First-principles data

compound & case & functional & remark & result \\
\hline
4H-carborundum & As dopant on a C site (As_C), 4H polytype, C(h) site, q = +1, no phonon-carrier scattering, defect concentration 1×10²⁰ cm⁻³ & PBEsol (partly with r²SCAN force constants) + T-matrix and Boltzmann transport & the same calculation in r2SCAN missed its lab check on dopants that give free carriers & mode-averaged phonon scattering rate at 2 THz due solely to defect-induced mass disorder 0.48 ns⁻¹; mode-averaged phonon scattering rate at 3 THz due solely to defect-induced mass disorder 3.2 ns⁻¹; mode-averaged phonon scattering rate at 4 THz due solely to defect-induced mass disorder 16 ns⁻¹; mode-averaged phonon scattering rate at 6 THz due solely to defect-induced mass disorder 240 ns⁻¹; mode-averaged phonon scattering rate at 8 THz due solely to defect-induced mass disorder 87 ns⁻¹; mode-averaged phonon scattering rate at 12 THz due solely to defect-induced mass disorder 67 ns⁻¹ \\
Ta interstitial in a-Ta2N & relaxed from the largest voids, site-averaged & r2SCAN & a learned potential made the glass & Bader charge of Ta at the saddle point of the lowest-barrier hop 0.77 e; Bader atomic volume of Ta at the saddle point of the lowest-barrier jump 16.2 Å3; magnetic moment of Ta at the saddle point of the lowest-barrier hop 0.0 μ_B; d_min(Ta–X), X = any atom, at the lowest-energy-barrier saddle point 2.08 Å \\
third transition state in the aqueous cleavage of the Si-Si bond of SiH2(OH)-SiH2PH2 (a cluster model of phosphorus-doped silicon) by HF2⁻ & 3 further explicit waters, etchant at 1 mol/L, associative path; at this point: 3 H transfers & ωB97M-V/SMD//B3LYP-D4 & - & intrinsic atomic orbital partial charge on the central silicon atom 1.41 e; IAO charge q(Si) of the leaving atom 0.01 e \\
amorphous C96H54 (a-C:H, [H] = 36 at.%) & one triplet O2 molecule, lowest-energy site in one cell, centered 2.58 Å from the nearest atom of the pristine glass, shortest contact O–H 2.51 Å & PBE0-D3(BJ) on r²SCAN+rVV10 geometries & not checked against measurements; the glass is a bond-switching model; the search can miss sites where the gas takes an electron or reacts & dissolution energy (referenced to the free gas, negative if favorable) -0.18 eV \\